Al₁₆Pt₉Y₂ [No. 71] | DFT (r2SCAN) | states at the Fermi level per eV per atom of its element (Y 4d) 0.45 | states at the Fermi level per eV per atom of its element (Pt 5d) 0.12 | states at the Fermi level per eV per atom of its element (Al 3p) 0.20
NpLi₂Cs₂Te₄ [No. 12] | r2SCAN+rVV10 shifted to the HSE06 gap | theoretical onset above band gap 0.19 eV | onset of direct absorption at 10 per μm 1.93 eV | direct absorption at 589 nm 12 per μm | efficiency of an ideal solar cell 0.5 μm thick by direct absorption 27.0 %